Calculations on potassium yttrium scandium selenide (K₂YScSe₄) in #10 with r2SCAN+rVV10 yield a volume of 27.1 Å³/atom.
Calculations on Li5AuN2 in P6/mmm with HSE06 yield a calculated band gap of 0.99 eV.
With G0W0 with spin-orbit coupling, we obtain for cesium peroxide in #71 a calculated band gap of 3.93 eV.
Calculations on sodium yttrium ruthenium hydride (NaYRuH₆) in #216 with r2SCAN yield a density of 4.25 g/cm³, an energy above competing phases of -109 meV/atom and a cohesive energy of 3.43 eV/atom.
Calculations on mercury tin selenide (Hg₂SnSe₄) in #82 with r2SCAN with spin-orbit coupling yield an inversion energy by r2SCAN (negative if inverted) of 0.58 eV.
Calculations on WSeBr₄ in #2 with HSE06 yield a calculated band gap of 1.95 eV.
Calculations on LiSi₂N₃ in #36 with BEEF-vdW yield a density of 2.96 g/cm³.
Calculations on Ti4CdInC2 in P-6m2 with PBEsol yield a phonon-limited resistivity at 300 K along the best direction of 11.37 μΩ cm, a ratio of the highest to the lowest resistivity by direction of 6.08, a phonon-limited resistivity at 77 K by Ziman's formula of 1.89 μΩ cm, a rise of the phonon-limited resistivity with temperature at 300 K of 0.41 % per K, a Drude lifetime of the electrons at 300 K of 21.6 fs and a plasma energy in PBEsol of 3.79 eV.
Calculations on stannite ZnCu₂SiTe₄ in #121 with r2SCAN yield a hole mass in the heaviest direction of 0.44 mₑ, a holes' distance to the next band at their edge of 0.00 eV, an electrons' least distance to the next band, among the states near their edge of 0.81 eV and a holes' least distance to the next band, among the states near their edge of 0.00 eV.
Calculations on TiCuGa2 in P4/mmm with r2SCAN+rVV10 yield a density of 7.38 g/cm³, a cohesive energy of 4.19 eV/atom and a states at Fermi level of 0.376 per eV per atom.
With r2SCAN+rVV10, we obtain for CsHBr₂ in #140 a volume of 33.4 Å³/atom.
Calculations on potassium niobium selenide (KNbSe₂) in #187 with r2SCAN+rVV10 yield a lowest optical vibration of 113 cm⁻¹, a highest vibration at Γ, with the longitudinal shift of 309 cm⁻¹ and a frequency of K in step with its own copies of 130 cm⁻¹.
With r2SCAN, we obtain for cerium cobalt iridium silicide (CeCoIrSi₂) in #119 a density of 9.12 g/cm³, a cohesive energy of 5.94 eV/atom and a states at Fermi level of 0.534 per eV per atom.
With the Bethe-Salpeter equation (on r2SCAN's bands), we obtain for cesium thallium fluoride (CsTlF₂) in #99 a binding energy of the lowest singlet exciton by the Bethe-Salpeter equation of 0.807 eV and a height of the lowest singlet exciton above the lowest triplet of 366.8 meV.
Calculations on strontium osmium oxide (SrOsO₃) in #221 with r2SCAN yield a density of 8.71 g/cm³, an energy above competing phases of 101 meV/atom, a cohesive energy of 5.59 eV/atom and a states at Fermi level of 0.18 per eV per atom.
With r2SCAN, we obtain for lutetium platinum telluride (LuPt₂Te₆) in #164 (element: Te) a mean screening shift of Te 3d5/2 of 0.25 eV.